Simulation summary

- trigonal NbWCN [P3m1, no. 156], +0.75% biaxial strain in the (0001) plane: DFT (LDA) electronic density of states near the Fermi level (within about 0.2 eV) 0.157 states/eV per atom, avg. Fermi velocity v_F 3.265 10⁵ m/s
- rhombohedral TaMoCN [R3m, no. 160]: DFT (PBE) electronic density of states near the Fermi level (within about 0.2 eV) 0.345 states/eV per atom, avg. Fermi velocity v_F 5.776 10⁵ m/s